DFT results

Calculations on a 2D sheet of Hf$_2$TeSe$_3$ with CHGNet 0.3.0 (machine-learned potential) (remark: doubtful: the cell and its end members may not have kept one structure) yield an enthalpy of mixing from the two-dimensional end members HfSe$_2$ and HfTe$_2$ of the same structure type of -10.09 meV atom⁻¹.
With LDA, we obtain for a 2D sheet of HfTeSe (remark: doubtful: it includes the strain energy of another functional's geometry) an enthalpy of mixing from the two-dimensional end members HfSe$_2$ and HfTe$_2$ of the same structure type of 7.993 meV atom⁻¹.